Q: What does HSE06 give for tetragonal Be$_{5}$PtTe$_{6}$ in P4$_{2}$/mmc?
A: The theoretical minimum direct band gap is 2.59 eV.

Task: estimate the HSE06 result for orthorhombic CuSi$_{2}$O$_{5}$ in Pnma.
Answer: theoretical minimum direct band gap 5.00 eV and volumetric mass density 2.34 g/cm3

Task: estimate the HSE06 result for hexagonal Na$_{2}$TaNbO$_{4}$ in P$\bar{6}$m2.
Answer: theoretical minimum direct band gap 2.23 eV

Task: estimate the HSE06 result for In7Sb3Te6 in F222.
Answer: theoretical minimum direct band gap 0.75 eV, volumetric mass density 5.47 g/cm3 and energy relative to the most stable decomposition products 29 meV atom⁻¹